Calculated properties

Hf4Co7Ge6 (space group Im-3m) (+0.75% biaxial strain in the (110) plane) was studied in DFT-PBE, where its density of states within about 0.4 eV of the Fermi energy equals 0.487 states/eV per atom and its E_strain equals 1.453 meV per atom.

Within revTPSS, tetragonal PbLa2Cu2O6 (space group I4/mmm, tetragonal) is found to have a density of states within about 0.4 eV of the Fermi energy of 0.168 states/eV per atom.

Within DFT-PBE, CoFe (space group R-3m) is found to have a density of states within about 0.4 eV of the Fermi energy of 1.351 states/eV per atom and a maximum spin magnetic moment on a single atom of 1.515 μB. In the lab, CoFe (Pm-3m) shows an ordered moment of 2.9 μB (for Fe).

Within r2SCAN+rVV10, orthorhombic AgCu3O8 (space group Amm2, orthorhombic) is found to have a density of states within about 0.4 eV of the Fermi energy of 0.540 states/eV per atom.

hexagonal VN (space group P63/mmc, hexagonal) was studied in DFT-r2SCAN, where its density of states within about 0.4 eV of the Fermi energy equals 0.445 states/eV per atom.

orthorhombic Hf6ZrTaN8 (space group Fmm2, orthorhombic) (+1% biaxial strain in the (100) plane) was studied in DFT-PBEsol, where its density of states within about 0.4 eV of the Fermi energy equals 0.275 states/eV per atom, its E_strain equals 4.273 meV per atom and its average in-plane normal stress (+ tensile, − compressive) equals 6.121 GPa.

Within DFT-PBEsol, orthorhombic NbVN2 (space group Imm2, orthorhombic) is found to have a density of states within about 0.4 eV of the Fermi energy of 0.184 states/eV per atom and an energy relative to the ordered Pmm2 structure of -16.79 meV per atom.

Within DFT-PBEsol, Ni3O4 (space group Fd-3m) is found to have a density of states within about 0.4 eV of the Fermi energy of 0.625 states/eV per atom.

monoclinic Sn3Si5 (space group Cm, monoclinic) (-2.4% uniaxial strain along [100]) was studied in DFT (LDA) (remark: doubtful), where its density of states within about 0.4 eV of the Fermi energy equals 0.117 states/eV per atom.

trigonal Al4ZrC4 (space group P-3m1, trigonal) was studied in DFT-PBEsol, where its density of states within about 0.4 eV of the Fermi energy equals 0.118 states/eV per atom.

Within rSCAN, hexagonal CaIn2 (space group P63/mmc, hexagonal) is found to have a density of states within about 0.4 eV of the Fermi energy of 0.150 states/eV per atom.

orthorhombic Mo3ReTe8 (space group Pmm2, orthorhombic) was studied in rev-vdW-DF2, where its density of states within about 0.4 eV of the Fermi energy equals 0.239 states/eV per atom.

orthorhombic CdZnO2 (space group Pmmm, orthorhombic) was studied in DFT (LDA) (remark: doubtful), where its density of states within about 0.4 eV of the Fermi energy equals 0.079 states/eV per atom.

trigonal In2Al4N3Sb3 (space group P3m1, trigonal) (at 2 GPa) was studied in r2SCAN+rVV10, where its density of states within about 0.4 eV of the Fermi energy equals 0.251 states/eV per atom.

Within DFT-PBEsol, trigonal Hf3ReS4Se4 (space group P3m1, trigonal) (at 4 GPa) is found to have a density of states within about 0.4 eV of the Fermi energy of 0.349 states/eV per atom and a maximum spin magnetic moment on a single atom of 0.011 μB.

Mg14AlSb (space group P-6m2) was studied in BLYP, where its density of states within about 0.4 eV of the Fermi energy equals 0.403 states/eV per atom.

Within DFT-r2SCAN, orthorhombic TaTi3Zn2Si2 (space group Fmm2, orthorhombic) is found to have a density of states within about 0.4 eV of the Fermi energy of 0.593 states/eV per atom.

Within r2SCAN+rVV10, GeSi6C7 (space group R3m) (at 6 GPa) is found to have a density of states within about 0.4 eV of the Fermi energy of 0.193 states/eV per atom.

Within DFT (LDA), rhombohedral Mn2FeTe3 (space group R32, rhombohedral) is found to have a density of states within about 0.4 eV of the Fermi energy of 1.147 states/eV per atom, a spin polarisation near the Fermi level of -44.62 % and a maximum spin magnetic moment on a single atom of 3.418 μB.

Within DFT-PBEsol, orthorhombic TaV3O8 (space group Cmmm, orthorhombic) is found to have a density of states within about 0.4 eV of the Fermi energy of 0.427 states/eV per atom, a spin polarisation near the Fermi level of 88.82 % and a maximum spin magnetic moment on a single atom of 1.066 μB.

hexagonal CuO (space group P63/mmc, hexagonal) (at 2.5 GPa) was studied in DFT-PBEsol (remark: doubtful), where its density of states within about 0.4 eV of the Fermi energy equals 0.918 states/eV per atom.

WHfS2Se2 (space group Pm) was studied in r2SCAN+D3(BJ), where its density of states within about 0.4 eV of the Fermi energy equals 0.462 states/eV per atom.

Mg3FeB8 (space group Cmmm) (+0.5% biaxial strain in the (001) plane) was studied in DFT-r2SCAN, where its density of states within about 0.4 eV of the Fermi energy equals 0.267 states/eV per atom, its spin polarisation near the Fermi level equals -13.27 % and its maximum spin magnetic moment on a single atom equals 2.981 μB.

Within DFT-PBE, Zr2Ni8AgGa (space group R3m) (-2% biaxial strain in the (0001) plane) is found to have a density of states within about 0.4 eV of the Fermi energy of 0.753 states/eV per atom, an E_strain of 10.79 meV per atom and an average in-plane normal stress (+ tensile, − compressive) of -6.622 GPa.

Within revPBE, hexagonal TaC (space group P63mc, hexagonal) is found to have a density of states within about 0.4 eV of the Fermi energy of 0.412 states/eV per atom.

Within DFT-PBEsol, trigonal Ti7CrN8 (space group P-3m1, trigonal) is found to have a density of states within about 0.4 eV of the Fermi energy of 0.471 states/eV per atom, a spin polarisation near the Fermi level of -3.61 % and a maximum spin magnetic moment on a single atom of 1.451 μB.

Within DFT-r2SCAN, Sb8Se3Te (space group P3m1) (-2.4% biaxial strain in the (0001) plane) (remark: doubtful) is found to have a density of states within about 0.4 eV of the Fermi energy of 0.389 states/eV per atom.

Within DFT-PBE, MnFe2Ni9 (space group P4/mmm) (+0.5% biaxial strain in the (001) plane) is found to have a density of states within about 0.4 eV of the Fermi energy of 0.811 states/eV per atom, a spin polarisation near the Fermi level of -34.91 % and a maximum spin magnetic moment on a single atom of 3.186 μB.

hexagonal Ti6VSiC4 (space group P-6m2, hexagonal) was studied in SCAN, where its density of states within about 0.4 eV of the Fermi energy equals 0.430 states/eV per atom, its spin polarisation near the Fermi level equals 17.32 % and its maximum spin magnetic moment on a single atom equals 1.430 μB.

monoclinic Ga5SbP4As2 (space group Cm, monoclinic) (on the lattice of Ga5AlP4As2) was studied in DFT-PBEsol, where its density of states within about 0.4 eV of the Fermi energy equals 0.200 states/eV per atom.

WReSe4 (space group P21/m) was studied in r2SCAN+rVV10, where its density of states within about 0.4 eV of the Fermi energy equals 0.289 states/eV per atom.

Within DFT (LDA), monoclinic Au2CuSn3 (space group C2/m, monoclinic) (-3.6% biaxial strain in the (100) plane) is found to have a density of states within about 0.4 eV of the Fermi energy of 0.366 states/eV per atom.